Computed values

formula	symmetry	case	method	remark	result
C54 TiSi2	Fddd	interstitial He, in the lowest form on its migration path	DFT-PBEsol	a rival form or path lies close; not checked against measurements	Ω$_{rel}$ 9.8 Å3
monoclinic gallium(III) oxide	-	Be–vacancy complex (Be$_\text{Ga}$–V$_\text{Ga}$), minimum-energy geometry along the jump path	DFT-HSE06	the pair may not be bound; a rival form or path lies close; not checked against measurements	relaxation volume in charge state -4 with the Fermi level at the valence band maximum -1.4 Å3; relaxation volume for q = -4, E$_{F}$ at the CBM -31.0 Å3